Calculated properties

Within PET-MAD-S 1.6 (machine-learned potential), GaAlAsSb [P3m1] is found to have a Voigt–Reuss–Hill shear modulus of 32.46 GPa, a Hill-averaged Young's modulus of 81.69 GPa, a stiffness matrix element C11 of 99.80 GPa, a stiffness matrix element C12 of 36.24 GPa, a stiffness matrix element C13 of 27.22 GPa and a stiffness matrix element C33 of 126.8 GPa. orthorhombic In$_{2}$Al$_{2}$PBi$_{3}$ [Pmm2] was studied in PBEsol (remark: doubtful), where its Voigt–Reuss–Hill shear modulus equals 20.87 GPa, its Hill-averaged Young's modulus equals 54.22 GPa, its ν$_{H}$ equals 0.299, its aggregate compressional wave velocity V$_{P}$ equals 3.415 km/s, its transverse elastic wave velocity in the polycrystal equals 1.830 km/s and its elastic-constant Debye temperature T$_{D}$ equals 192.9 K.